Computed values

m-zirconia, vacancy–silicon defect pair (Va(Zr)–Si(Zr)), charge -4, C1 symmetry
functional: DFT (r2SCAN)
average Si–O bond length over 2 bonds to the defect Si: 1.582 Å
net integrated spin magnetization: 0 μ_B

monoclinic hafnium oxide [P2_1/c], silicon–niobium defect pair (Si(Hf)–Nb(Hf)), charge -1, C1 symmetry
functional: PBEsol at r²SCAN's lattice
average Si–O bond length over 2 bonds to the defect Si: 1.725 Å